Compound & Symmetry & expt. & Method & Remark & Computed energy gap [eV] \\
\hline
monoclinic Hf2IrGe & No. 11 & - & r2SCAN & - & 0.0 \\
Ta2Pt3S8 & Pbam & - & HSE06 & - & 1.2 \\
LaMnFeO5 & Pbam & - & HSE06 & - & 2.2 \\
CoPd2Te2 & Ibam & - & HSE06 & - & 0.0 \\
tetragonal Cs2FeF5 & No. 123 & - & r2SCAN+U & - & 3.6 \\
monoclinic C6H12F6N2OSi & No. 4 & - & HSE06 & - & 5.8 \\
monoclinic Bi2NiTiO6 & No. 14 & - & HSE06 & - & 3.3 \\
LaCrO3 & R-3c & LaCrO3 (Pnma): band gap = 3.21 eV (powder) & GW (G0W0@r2SCAN) & - & 3.8 \\
orthorhombic K2CoF5 & No. 47 & - & HSE06 & - & 4.1 \\
colusite-type Cu13TiSb3S16 & - & - & HSE06 & - & 0.9 \\
hexagonal TbAgSn & No. 186 & - & HSE06 & 4f levels left out & 0.0 \\
rhombohedral Tl6TeO12 & No. 148 & - & HSE06 & - & 0.8 \\
orthorhombic Ag3SF2 & No. 71 & - & r2SCAN & - & 0.0 \\
GaTi2Te4 & C2/m & - & HSE06 & - & 0.0 \\
Sr4MnP4 & P42/nmc & - & r2SCAN+rVV10 & - & 0.0 \\
tetragonal La2MnPd4As3 & No. 115 & - & r2SCAN & - & 0.0 \\
AgAu3Al2 & C2/m & - & r2SCAN & - & 0.0 \\
tetragonal Ba3Ge2Te6 & No. 139 & - & HSE06 & - & 0.0 \\
orthorhombic Th3In5 & No. 63 & - & r2SCAN & - & 0.0 \\
orthorhombic BaGa2O3S & No. 44 & - & GW (G0W0@r2SCAN) & - & 5.2 \\
monoclinic NaPb2ICl4 & No. 12 & - & HSE06 & - & 3.6 \\
tetragonal MoRh4Pt3 & No. 139 & - & r2SCAN & - & 0.0 \\
cubic Cs2CeCl6 & No. 225 & - & r2SCAN+rVV10 & - & 2.0 \\
triclinic Na2HgAuBr6 & No. 1 & - & HSE06 & - & 1.2 \\